{"formula": "pyrargyrite (silver orthothioantimonite)", "xc": "DFT (r2SCAN)", "band center of the strongest IR absorption [cm^-1]": 243, "intensity of the strongest IR band [km/mol]": 416, "combined IR intensity of all vibrational modes [km/mol]": 1290, "max. polar LO freq. [cm^-1]": 330}
{"formula": "MnSiON", "sg": "Pca21", "xc": "r2SCAN+U and HSE06", "band center of the strongest IR absorption [cm^-1]": 970, "intensity of the strongest IR band [km/mol]": 875, "combined IR intensity of all vibrational modes [km/mol]": 3886, "max. polar LO freq. [cm^-1]": 1068}
{"formula": "olivine-type Tm2ZnS4", "xc": "DFT (r2SCAN)", "band center of the strongest IR absorption [cm^-1]": 204, "intensity of the strongest IR band [km/mol]": 641, "combined IR intensity of all vibrational modes [km/mol]": 2973, "max. polar LO freq. [cm^-1]": 372}
{"formula": "KFeH4P4O14", "sg": "P-1", "xc": "r2SCAN+U+rVV10 and HSE06", "band center of the strongest IR absorption [cm^-1]": 2672, "intensity of the strongest IR band [km/mol]": 8514, "combined IR intensity of all vibrational modes [km/mol]": 32544, "max. polar LO freq. [cm^-1]": 3017}
{"formula": "Ba2SiP2", "sg": "P2_1/c", "xc": "r2SCAN+rVV10 and r2SCAN", "band center of the strongest IR absorption [cm^-1]": 507, "intensity of the strongest IR band [km/mol]": 484, "combined IR intensity of all vibrational modes [km/mol]": 2139, "max. polar LO freq. [cm^-1]": 526}
{"formula": "Cu2CdGeTeS3", "sg": "Cm", "xc": "DFT (r2SCAN)", "band center of the strongest IR absorption [cm^-1]": 329, "intensity of the strongest IR band [km/mol]": 331, "combined IR intensity of all vibrational modes [km/mol]": 1714, "max. polar LO freq. [cm^-1]": 365}
{"formula": "glaserite-type tripotassium sodium diselenate", "xc": "DFT (r2SCAN)", "band center of the strongest IR absorption [cm^-1]": 858, "intensity of the strongest IR band [km/mol]": 1677, "combined IR intensity of all vibrational modes [km/mol]": 4190, "max. polar LO freq. [cm^-1]": 963}
{"formula": "Cs2PbO3", "sg": "Cmcm", "xc": "DFT (r2SCAN)", "band center of the strongest IR absorption [cm^-1]": 364, "intensity of the strongest IR band [km/mol]": 794, "combined IR intensity of all vibrational modes [km/mol]": 2727, "max. polar LO freq. [cm^-1]": 602}
{"formula": "Gd3CdAlS7", "sg": "P6_3", "xc": "r2SCAN and HSE06", "band center of the strongest IR absorption [cm^-1]": 202, "intensity of the strongest IR band [km/mol]": 997, "combined IR intensity of all vibrational modes [km/mol]": 5951, "max. polar LO freq. [cm^-1]": 479}
{"formula": "indium sulphide", "sg": "Cmc2_1", "xc": "r2SCAN+rVV10 and r2SCAN", "band center of the strongest IR absorption [cm^-1]": 236, "intensity of the strongest IR band [km/mol]": 377, "combined IR intensity of all vibrational modes [km/mol]": 1805, "max. polar LO freq. [cm^-1]": 381}
{"formula": "LiTcO4·3H2O", "sg": "P6_3mc", "xc": "r2SCAN+rVV10 and r2SCAN", "band center of the strongest IR absorption [cm^-1]": 3614, "intensity of the strongest IR band [km/mol]": 4799, "combined IR intensity of all vibrational modes [km/mol]": 10616, "max. polar LO freq. [cm^-1]": 3659}
{"formula": "Np(PO4)F", "sg": "P21/c", "xc": "r2SCAN and HSE06", "band center of the strongest IR absorption [cm^-1]": 1039, "intensity of the strongest IR band [km/mol]": 1648, "combined IR intensity of all vibrational modes [km/mol]": 7477, "max. polar LO freq. [cm^-1]": 1195}
{"formula": "MoSiP3O11", "sg": "R-3c", "xc": "r2SCAN+U and HSE06", "band center of the strongest IR absorption [cm^-1]": 973, "intensity of the strongest IR band [km/mol]": 2638, "combined IR intensity of all vibrational modes [km/mol]": 13700, "max. polar LO freq. [cm^-1]": 1308}
{"formula": "bixbyite scandium(III) oxide", "xc": "DFT (r2SCAN)", "band center of the strongest IR absorption [cm^-1]": 404, "intensity of the strongest IR band [km/mol]": 1847, "combined IR intensity of all vibrational modes [km/mol]": 5359, "max. polar LO freq. [cm^-1]": 719}
{"formula": "Sr3GeS4", "sg": "Pmn2_1", "xc": "r2SCAN+rVV10 and r2SCAN", "band center of the strongest IR absorption [cm^-1]": 164, "intensity of the strongest IR band [km/mol]": 594, "combined IR intensity of all vibrational modes [km/mol]": 3036, "max. polar LO freq. [cm^-1]": 313}
{"formula": "LuBi2O4I", "sg": "P4/mmm", "xc": "DFT (r2SCAN)", "band center of the strongest IR absorption [cm^-1]": 253, "intensity of the strongest IR band [km/mol]": 4524, "combined IR intensity of all vibrational modes [km/mol]": 7370, "max. polar LO freq. [cm^-1]": 529}